rhombohedral Ti₂Mo₅ in R3̄m, (0001) surface, 19.1-Å-thick slab
functional: rMS-RPBEl
electron work function: 3.81 eV

stannite Cu2ZnSiS4 in I-42m, Sb substituting for S, 1 in 16
functional: DFT-r2SCAN
remark: doubtful
net magnetic moment of the simulation cell (spin only): 0.333 Bohr magnetons
largest single-site spin moment (m_max): 0.054 Bohr magnetons

Zn3S2Te in P63mc, (10-10) surface, 3.4 Å film
functional: HSE03+SOC
theoretical min. direct gap: 1.839 eV

CuPS3 in P42/mnm, Sn substituting for P, 1 in 8
functional: DFT-PBEsol
ΔE_sub: 0.24 eV